DFT results

zinc-blende GaAs (F-43m), element: Ga by DFT-PBEsol (remark: with PBEsol standing in) => mean shielding of ⁷¹Ga 1378 ppm